First-principles data

Cu₂CoCrO₄ [P-3m1] by r2SCAN+U => conduction-band density-of-states effective mass 4.5 m_e, effective density of states in the conduction band at 300 K 2.4e+20 cm⁻³, CB1–CB2 separation within the CBM spin channel 0.02 eV, hole mass 4.7 m_e, hole DOS effective mass 10 m_e, N_V (300 K) 8.1e+20 cm⁻³
Tl3YBi2Se6 [C2/m] by r2SCAN+rVV10 => conduction-band density-of-states effective mass 0.30 m_e, effective density of states in the conduction band at 300 K 4.1e+18 cm⁻³, energy offset of the second conduction band from the first 0.79 eV, hole mass 0.83 m_e, hole DOS effective mass 1.1 m_e, N_V (300 K) 2.8e+19 cm⁻³
Fr₂NaPuI₆ [Fm-3m] by r2SCAN+rVV10 => conduction-band density-of-states effective mass 12 m_e, effective density of states in the conduction band at 300 K 9.8e+20 cm⁻³, CB1–CB2 separation within the CBM spin channel 0.07 eV, hole DOS effective mass 20 m_e, N_V (300 K) 2.3e+21 cm⁻³, separation of the two highest valence bands in the VBM spin channel 0.04 eV
RbKTe [F-43m] by r2SCAN+rVV10 => conduction-band density-of-states effective mass 0.31 m_e, effective density of states in the conduction band at 300 K 4.4e+18 cm⁻³, energy offset of the second conduction band from the first 2.60 eV, hole mass 16 m_e, hole DOS effective mass 32 m_e, N_V (300 K) 4.6e+21 cm⁻³